Calculated properties

| Compound | Theory | Remark | Result |
|---|---|---|---|
| amorphous Si0.81Ba0.19O0.301N1.006 | r²SCAN+rVV10 | a learned potential made the glass | phonon heat capacity Cv(100 K) in the harmonic approximation 0.176 kJ/(kg K); phonon heat capacity Cv(150 K) in the harmonic approximation 0.278 kJ/(kg K); phonon heat capacity Cv(200 K) in the harmonic approximation 0.370 kJ/(kg K); phonon heat capacity Cv(250 K) in the harmonic approximation 0.448 kJ/(kg K); phonon heat capacity Cv(300 K) in the harmonic approximation 0.514 kJ/(kg K); phonon heat capacity Cv(400 K) in the harmonic approximation 0.613 kJ/(kg K) |
| amorphous C43Si36H21 (2.476 g/cm3) | r²SCAN+rVV10 | a learned potential made the glass | phonon heat capacity Cv(500 K) in the harmonic approximation 1.15 kJ/(kg K); phonon heat capacity Cv(600 K) in the harmonic approximation 1.24 kJ/(kg K) |
| amorphous 69.1SnO2–21.2Al2O3–9.7ZnO (mol%) | r²SCAN+rVV10 | a learned potential made the glass | phonon heat capacity Cv(500 K) in the harmonic approximation 0.543 kJ/(kg K); phonon heat capacity Cv(600 K) in the harmonic approximation 0.564 kJ/(kg K) |
| amorphous Sb7Te79S14 | r²SCAN+rVV10 | a learned potential made the glass | phonon heat capacity Cv(500 K) in the harmonic approximation 0.217 kJ/(kg K); phonon heat capacity Cv(600 K) in the harmonic approximation 0.217 kJ/(kg K) |